DFT results

Formula & Symmetry & Case & Functional & Remark & Result \\
\hline
GeSe2 & P-3m1 & Cr substituting for Ge, 1 in 9 & LDA & doubtful: it includes the strain energy of another functional's geometry & ΔE$_{sub}$ -0.32 eV \\
ordered GeI$_{1.25}$Br$_{0.75}$ & - & sheet & PET-OMAD-S (machine-learned potential) & doubtful: the cell and its end members may not have kept one structure & mixing energy relative to isostructural GeI$_2$ and GeBr$_2$ sheets 2.152 meV atom⁻¹ \\
monoclinic Pt$_3$PdSi$_4$ & #6 & nickel on the platinum site (site 3 of 3), ε$_{biaxial}$ = +1%, strain plane (010) in the ordered-cell basis, Ni doping level 16.7% & PBEsol+SOC & - & electronic density of states near the Fermi level (within about 0.4 eV) 0.279 states/eV per atom \\
A-type yttria & #164 & (0001)-oriented surface, film 11.6 angstroms in thickness & BLYP & - & ionization energy 5.99 eV \\